formula  space group  case  functional  result
Sb solute in Cu at T = 355 °C  -  -  PBEsol energies in the five-frequency model  impurity diffusion activation energy 1.73 eV
tetragonal ZrFe2Si2  #139  no spin  r²SCAN  volumetric mass density 6.34 g/cm3; atomization energy per atom 5.35 eV atom⁻¹; DOS(EF) 0.517 per eV per atom